Task: estimate the HSE06 hybrid DFT result for an O vacancy in WO2Cl2 (Pmc2_1, no. 26) (site 2a at 0 0.01 0.23) (remark: further charges may be stable).
Answer: double donor level (+2/+1) above Ev 2.01 eV and double donor level (+2/+1) below Ec 1.18 eV

Q: What does PBE0 give for the complex formed by an O-on-F substitution and a F self-interstitial in cubic CaF2 (remark: O_F–F_i(+1) has rearranged away from the named sites)?
A: The donor level (+1/0) above Ev is 2.07 eV.

Q: What does r²SCAN+rVV10 give for GdCBr (C2/m, no. 12)?
A: The layer thickness between outermost atomic planes is 6.72 Å, the layer strain upon isolation from the bulk is 0.0 %, the repeat distance per layer in the bulk is 9.86 Å and the min. interlayer contact length is 3.86 Å.

Task: estimate the r2SCAN meta-GGA result for the (10-10) surface of ScMgPd2Ga2 (P-3m1) (ending in PdGa over ScMg).
Answer: azimuthally averaged tensile surface stress 0.6 N/m

Q: What does r²SCAN+rVV10 give for the (0001) face of 3R-MoS2 (S termination above Mo)?
A: The surface energy γ̄ (mean of top and bottom surfaces) is 0.19 J m-2, the energy per unit area to cleave the crystal is 23.9 meV/Å^2 and the directionally averaged mean tensile surface stress f is 0.1 N/m.

Task: estimate the r2SCAN meta-GGA result for the complex formed by a Ge substitutional and an In substitutional in diamond cubic Si (Fd-3m, no. 227) (remark: Ge_Si–In_Si(0) may not be converged).
Answer: acceptor level (0/−1) above Ev 0.12 eV

Task: estimate the r2SCAN meta-GGA result for the (010) face of NaSrBO3 (P2_1/c, no. 14) (Na termination above O).
Answer: outward relaxation of surface Na atoms relative to the slab center -0.02 Å

Task: estimate the r²SCAN with HSE06 band edges result for a B-on-Si antisite in Ca2SiB2O7 (P-42_1m, no. 113) (remark: further charges may be stable).
Answer: number of unpaired spins in charge state 0 1 and number of unpaired spins in charge state -1 0.00

Task: estimate the r²SCAN+rVV10 with HSE06 band edges result for H in an interstitial position in InGeS3 (P-31m, no. 162) (in the growth that favours it most).
Answer: defect formation energy with EF halfway between the VBM and CBM 0.91 eV

Task: estimate the r²SCAN with HSE06 band edges result for an O vacancy in Y2Hf2O5Se2 (I4/mmm, no. 139) (site 8g at 0 0.5 0.1) (remark: further charges may be stable).
Answer: emission bandwidth at room temperature for electron capture by a center of charge +1 0.50 eV

Task: estimate the HSE06 hybrid DFT result for the (010) face of ScSe2 (P-1, no. 2) (Se termination above Se and Sc, from the bulk band edges).
Answer: electron affinity 4.68 eV

Q: What does HSE06 hybrid DFT give for the (010) face of CsVF4 (P2/c, no. 13) (Cs termination above Cs and 4 F, from the bulk band edges)?
A: The ionization energy is 4.51 eV.

Q: What does r²SCAN+rVV10 give for InSn2SbTe5 (Cmc2_1, no. 36)?
A: The mean atomic volume is 33.2 Å³ per atom.

Task: estimate the r2SCAN meta-GGA result for the complex formed by an Al-on-Mg substitution and a Sc-on-Mg substitution in B1 MgO.
Answer: binding energy of the complex (Al_Mg (q = +1) + Sc_Mg (q = +1) -> (Al_Mg–Sc_Mg) (q = +2), positive if bound) -0.46 eV and binding energy of the complex (Al_Mg (q = +1) + Sc_Mg (q = 0) -> (Al_Mg–Sc_Mg) (q = +1), positive if bound) 0.08 eV

Task: estimate the r2SCAN meta-GGA result for a self-trapped hole in GaAl2P3 (Cc, no. 9) (remark: no self-trapped carrier was found).
Answer: E_trap 0.00 eV

Q: What does DD-RSH-CAM give for a Si self-interstitial in Al2Si2O7 (C2/c, no. 15)?
A: The double acceptor level (−1/−2) above Ev is 7.56 eV and the double acceptor level (−1/−2) below Ec is 2.14 eV.